Task: estimate the AM05 result for CrHf2N3 in Immm (under biaxial strain of +0.75% in the (001) plane).
Answer: magnetic moment per atom 0.4 Bohr magnetons per atom

Task: estimate the PET-OMat-S (machine-learned potential) result for La2SnTe in R-3m.
Answer: compression modulus 45 GPa

Q: What does DFT-HSE06 give for RhCu7 in Fm-3m?
A: The DOS near EF (about ±0.2 eV) is 0.300 states/eV per atom, the GH is 47.38 GPa, the E_VRH is 128.2 GPa, the stiffness matrix element C11 is 176.6 GPa, the stiffness matrix element C12 is 129.2 GPa and the stiffness matrix element C44 is 75.12 GPa.

Task: estimate the DFT-PBEsol result for Ta3MoGeP3 in Amm2.
Answer: lowest optical-branch frequency at the BZ center (negative for an imaginary mode) 83.10 1/cm, dimensionless electron–phonon coupling λel-ph 0.172 and mean free path of electrons at 300 K 11.32 nm

Task: estimate the DFT-PBEsol result for PtTe in Cmcm.
Answer: DOS near EF (about ±0.2 eV) 0.427 states/eV per atom, average electron speed at the Fermi level 7.798 10⁵ m/s, Drude plasma energy ħω_p averaged over directions 6.172 eV and bulk resistivity × MFP, directional mean 12.00 10⁻¹⁶ Ω m²

Q: What does rMS-RPBEl give for YAgMgCa in F-43m (+1.2% uniaxial deformation along [110])?
A: The DOS near EF (about ±0.2 eV) is 0.798 states/eV per atom, the average electron speed at the Fermi level is 4.321 10⁵ m/s, the E_strained − E_unstrained is 0.608 meV atom⁻¹ and the uniaxial tensile stress (negative in compression) is 0.622 GPa.

Task: estimate the WC result for PdCo5 in P-3m1 (P = 15 GPa).
Answer: DOS near EF (about ±0.2 eV) 1.069 states/eV per atom, spin polarization near the Fermi level -69.24 % and maximum spin magnetic moment on a single atom 1.717 μ_B

Q: What does vdW-DF2 give for Al3NP2 in Imm2?
A: The polycrystalline P-wave velocity is 8.491 km s⁻¹, the transverse acoustic velocity vT in polycrystalline form is 5.070 km s⁻¹ and the Debye temperature from elastic constants is 644.5 K.